First-principles data

[HSE06] Ca2LaNbO6 (P21/c), +1% uniaxial strain along [001]: computed energy gap = 4.83 eV
[HSE06+D3] monoclinic C2N4O4S3 (No. 15), -2% biaxial strain in the (001) plane: computed energy gap = 2.74 eV
[r2SCAN] monoclinic ordered SnCdSe1.5Te0.5 (No. 12), at 1 GPa: computed energy gap = 0.00 eV
[HSE06] Sn3NO4F3 (R3): computed energy gap = 2.89 eV
[DD-r²SCANH] triclinic C8H28F6N2O4V2 (No. 2), at 0.5 GPa: computed energy gap = 8.29 eV
[HSE06] orthorhombic Ag3Sn (No. 44): computed energy gap = 0.00 eV; vs experiment: Ag3Sn (Pmmn): band gap 0 eV (a metal, no gap)
[v2-sregTM] rhombohedral LaCuO3, +1% biaxial strain in the (0001) plane, other dimensions held: computed energy gap = 0.00 eV
[HSE06] tetragonal Ti2MoAl (No. 123): computed energy gap = 0.00 eV
[PBEsol+D3(BJ)] monoclinic ordered Ga0.375Al0.625P0.125As0.875 (No. 6), +1.6% uniaxial strain along [001]: computed energy gap = 1.08 eV
[LAK] Cs2NaAlI6 (P-3m1): computed energy gap = 2.40 eV
[HSE06] Pb6H18F2N2Pd (C2/m): computed energy gap = 2.13 eV
[r2SCAN] monoclinic Pb5ZnSe6 (No. 12): computed energy gap = 0.98 eV
[PBEsol] monoclinic Ge2Si7C3 (No. 8): computed energy gap = 0.00 eV
[HSE06] tetragonal TaCoNiGa (No. 129): computed energy gap = 0.00 eV
[vdW-DF-C09] rhombohedral Ta2WB6 (No. 166), -1% uniaxial strain along [11-20]: computed energy gap = 0.00 eV
[HSE06] Pd2CrTe4 (C2/m), spins up-up-down-down: computed energy gap = 0.00 eV